cubic Cs2SiF6(110) (Fm-3m, no. 225), 9.4 Å thick film by HSE06@PBE → ionization potential (IP) 9.69 eV
monoclinic PtPdNi2Si4 (Pm, no. 6) by BLYP → calculated band-gap energy 0.00 eV
rhombohedral GaAlO3 (R3c, no. 161), neutral vacancy on the Ga sublattice, relative to the pure elements, supercell of 40 atoms by MACE-MPA-0 (machine-learned potential) → formation energy 8.95 eV
rhombohedral ordered Hg0.5Mg0.5Te(11-20) (R3m, no. 160), 9.2 Å thick film by DFT-r2SCAN → mean nearest-neighbor separation 2.762 Å, slab thickness between the outermost nuclei 7.539 Å, closest atom–atom distance 2.745 Å
orthorhombic ordered Hf0.5Zr0.5O2(100) (Pmmn, no. 59), 3.6 Å thick film by HSE06@PBE → electron affinity χ 1.76 eV
GaP(110), 7.8 Å thick film by DFT (LDA) → electron affinity χ 4.38 eV [measured: electron affinity = 3.45 eV (single crystal, (110) face, cleaved surface, approximate preliminary value, photoemission)]
orthorhombic NbWMo2S8 (Pmm2, no. 25), neutral W-on-Mo antisite defect (site 2 of 2), relative to the pure elements, supercell of 24 atoms by rev-vdW-DF2 → formation energy 0.03 eV
monoclinic Al2Ga2PBi2Sb (C2, no. 5) by DFT-HSE06 → calculated band-gap energy 0.70 eV
tetragonal CoNiSi4(101) (P4/mmm, no. 123), 6.2 Å thick film by DFT-PBE → work function Φ 4.95 eV
monoclinic Sn5Sb(010) (Cm, no. 8), 12.1 Å thick film by DFT-PBE → mean nearest-neighbor separation 3.044 Å, slab thickness between the outermost nuclei 10.14 Å, closest atom–atom distance 3.008 Å
trigonal In3GaP2As2 (P3m1, no. 156), neutral vacancy on the In sublattice (next to 4 P), supercell of 32 atoms by DFT-r2SCAN → calculated maximum gap around the Fermi energy 0.394 eV, calculated E_gap (HOMO-LUMO) 0.000 eV
orthorhombic NaHg(001) (Cmcm, no. 63), 5.3 Å thick film by DFT-r2SCAN → work function Φ 2.73 eV
monoclinic Ba2LaNbO6(010) (C2/m, no. 12), 6.1 Å thick film by DFT-PBEsol → electron affinity χ 1.67 eV
Ga2AlNP2 (Imm2) by PW91 → calculated Eg (direct) 0.433 eV
monoclinic Cd3HgSeTe3 (Cm, no. 8) by DFT-r2SCAN → formation energy -0.49 eV/atom
Cs2RbTaO8 (I-42m), N substituting for O (7-fold site), 1 in 16 by r2SCAN+D3(BJ)-ATM (remark: doubtful) → calculated maximum gap around the Fermi energy 2.115 eV